Computed values

Ga5As4Sb (Cm) by GGA-PBE -> E_form -0.30 eV/atom